DFT results

Within rev-vdW-DF2//r²SCAN+rVV10, the reaction ZrBr3* + F* + HBr(g) → ZrBr4* + HF(g) at a top Zr atom (originally bonded to already come out onto the surface, 6.4 Å from its site, and has 6 F) on fluorinated monoclinic ZrO2(-111) surface at a F coverage of 18.0 nm⁻² (in a rebuilt form of the surface, 1.33 nm² cell) (remark: not checked against measurements; a state may be metastable; includes a rearrangement of the surface; the surface has many rebuilt forms, and lower ones may exist; the surface is metastable, as it has a lower form) is found to have an energy change on ligand uptake of 0.42 eV.
Within r²SCAN, a suspended 1.25 nm diameter [110]-oriented nanowire of NbP (I41md, no. 109) (36 atoms per repeat, as Nb18P18) (remark: partly reconstructed from the ideal cut; magnetic here, unlike the bulk, perhaps spuriously; functionals differ widely on its moments; its moments gain little, and may vanish with more k-points) is found to have a highest atom-resolved magnetic moment of 0.67 Bohr magnetons, a lowest signed atom-resolved magnetic moment (positive along the largest moment) of -0.03 Bohr magnetons and a signed sum of atomic magnetic moments in the 36-atom cell of 0.80 Bohr magnetons.